DFT results

CsK<sub>2</sub>TlCl<sub>4</sub> in P2/m by DFT (r2SCAN) => directional harmonic mean hole mass ⟨1/m<sub>h</sub>*⟩⁻¹ 1.856 m_e, median photon energy of the optical transitions 9.504 eV
Be<sub>2</sub>SnSiPAs<sub>3</sub> in P1 by N12 => directional harmonic mean hole mass ⟨1/m<sub>h</sub>*⟩⁻¹ 0.224 m_e
Cs<sub>2</sub>AgBiBr<sub>6</sub> in Fm-3m, -1.2% biaxial strain in the (001) plane by SCAN => directional harmonic mean hole mass ⟨1/m<sub>h</sub>*⟩⁻¹ 0.339 m_e, strain energy per atom 1.942 meV per atom, mean in-plane stress σ<sub>∥</sub> (positive = tensile) -0.667 GPa
Rb<sub>2</sub>CaSe<sub>2</sub>O<sub>8</sub> in R-3m, -0.75% biaxial strain in the (0001) plane by TASK (remark: doubtful) => directional harmonic mean hole mass ⟨1/m<sub>h</sub>*⟩⁻¹ 5.688 m_e